Calculated properties

r2SCAN+rVV10 gives Nb2W2SeTe7 (P3m1) a near-Fermi-level density of states (DOS, window half-width ≈ 0.4 eV) of 0.476 states/eV per atom.